Simulation summary

Q: What does optB88-vdW give for TaTiW$_2$ in #225?
A: The ΔH$_f$ is -0.04 eV atom⁻¹.